VAl2Fe in No. 66 was studied in GGA-PBEsol, where its volume equals 13.1 Å³/atom.
NaLiSn4Cl10 in No. 97 (at a pressure of 2 GPa) was studied in GGA-PBEsol, where its volume equals 22.7 Å³/atom.
AlHf2NbO8 in No. 119 was studied in GGA-PBEsol, where its volume equals 12.0 Å³/atom.
CrBi4Te7 in No. 12 ((010)-plane biaxial strain: -0.8%) was studied in GGA-PBEsol, where its volume equals 31.6 Å³/atom.